Pr4CuS3 [I4/mmm, no. 139]
functional: r2SCAN
ΔEf: -1.75 eV atom⁻¹

Tl2ZnTe2 [C2/c, no. 15]
functional: r2SCAN+rVV10
ΔEf: -0.37 eV atom⁻¹

BiAl7V24O72 [P-1, no. 2]
functional: r2SCAN
atomic volume: 14.9 A^3/atom

Ba6IrAu [P21/m, no. 11], nonmagnetic calculation
functional: r2SCAN
atomic volume: 45.7 A^3/atom

Ag24CuP23S24 [Cm, no. 8]
functional: r2SCAN
ΔEf: -0.15 eV atom⁻¹

Ti2Cu [I4/mmm]
functional: r2SCAN+rVV10
magnetic moment: 0.00 μB/atom

ordered ZnTe0.8Se0.2 [I-4, no. 82]
functional: r2SCAN+rVV10
atomic volume: 26.9 A^3/atom

MgFeIr [Imma, no. 74], (103) surface plane
functional: r2SCAN
E_surf: 1.87 J/m²